With evGW0@r²SCAN, we obtain for MgScAlO4 (Imma, no. 74) a calculated band gap of 7.3 eV. With GAM, we obtain for MgHgS2 (I-42d, no. 122) a hole mass (harmonic mean over directions) of 0.619 m_e. Calculations on Sn2CuIn (P4/mmm, no. 123) with PET-OMAD-S (machine-learned potential) (remark: doubtful: it relaxed to a cell whose proportions differ from the given one's by over 8%) yield a lowest optical phonon at the zone centre (negative if imaginary) of -53.40 cm⁻¹. Calculations on AlNbO4 (Pnc2) with revPBE0 yield a volume of 10 Å³/atom.